Compound & Space group & Functional & Formation energy from the elements [eV atom⁻¹] \\
\hline
Cl$_{6}$Fr$_{2}$ScTl & Fm$\bar{3}$m, cubic & HSEsol & -2.04 \\
Ca$_{2}$Ir & Cmce, orthorhombic & DFT (r2SCAN) & -0.29 \\